Calculated properties

Calculations on orthorhombic LiCsO (Cmce) with G₀W₀@r2SCAN (with r2SCAN's spin-orbit coupling added) yield a theoretical minimum direct band gap (G0W0+SOC) of 4.36 eV and a theoretical energy difference between the lowest direct and fundamental quasiparticle gaps (G₀W₀ including spin–orbit coupling) of 0.00 eV. With G₀W₀@r2SCAN (with r2SCAN's spin-orbit coupling added), we obtain for triclinic ordered In₀.₂Ga₀.₇Al₀.₁As (P1) a theoretical minimum direct band gap (G0W0+SOC) of 1.32 eV and a theoretical energy difference between the lowest direct and fundamental quasiparticle gaps (G₀W₀ including spin–orbit coupling) of 0.00 eV.